Computed values

r2SCAN run on La₂Fe₁₁Ir₆ [R3̄m, rhombohedral] finished: self-consistent anisotropy field in r2SCAN = -3.0 T, self-consistent magnetic hardness κ in r2SCAN = 0.00, self-consistent bound on the energy product in r2SCAN = 0 kJ/m³, magnetisation μ0M in r2SCAN = 1.38 T
r2SCAN+rVV10 run on Mg₂SbI [Cmcm, orthorhombic] finished: net magnetic moment = 0.00 μB/atom
r2SCAN+rVV10 run on MgCr₂ZrTe₅ [Pmn2₁, orthorhombic] finished: volume = 26.1 Å³/atom
r2SCAN+rVV10 run on Ga₂Sn₂O₅ [Cmmm, orthorhombic] finished: net magnetic moment = 0.00 μB/atom